{"compound": "Ca1 Ni2 O4", "space_group": "P2/c", "method": "r²SCAN", "volume [Å3/atom]": 11}
{"compound": "Hf2 Te2 Ti1", "space_group": "I4/mmm", "method": "r2SCAN+D4", "volume [Å3/atom]": 25}